Computed values

crystal & space group & case & method & remark & E_vac − E_F [eV] & experiment \\
\hline
ruthenium & - & thin film exposing the (0001) face, about 9 Å thick, with Pt for the outermost Ru & DFT-PBEsol & - & 5.69 & - \\
TaCu & R-3m & (11-20) face, 6.9 Å film & WC & - & 3.89 & - \\
WMo2Si6 & - & thin film exposing the (001) face, about 10 Å thick ({100} on the underlying tetragonal axes), with Nb for the outermost Mo & DFT-PBE & - & 4.66 & - \\
Hf5C2N3 & I4/mmm & (110) face, 4.5 Å film & DFT-PBEsol & - & 2.84 & - \\
TiGeSi & P2/c & (001) surface, 12.1 Å film & DFT-PBE & - & 4.65 & - \\
TaNiB2 & Pnma & (001) face, 12.2 Å film & DFT-r2SCAN & - & 4.85 & - \\
TiO & P-62m & (10-10) surface, 7.1 Å film & DFT-r2SCAN & - & 3.71 & TiO (phase not stated): work function = 4.7 eV (photoemission spectroscopy) \\
C49-titanium disilicide & - & (001) face, 5.4 Å film & DFT (LDA) & - & 4.63 & TiSi2 (Fddd): work function = 3.95 eV \\
HfNi4As2 & - & (001) film, about 8 Å thick (on the ordered crystal's own axes), with Co for the outermost Ni & r²SCAN+rVV10 & doubtful & 4.55 & - \\
titanium carbide & - & thin film exposing the (001) face, about 9 Å thick & DFT-PBE & - & 4.45 & - \\
tungsten diarsenide & C2/m & (110) face, 6.2 Å film & DFT-PBE & - & 4.74 & - \\
ScAu3 & P6_3/mmc & (0001) face, 9.6 Å film & DFT-PBE & - & 4.37 & - \\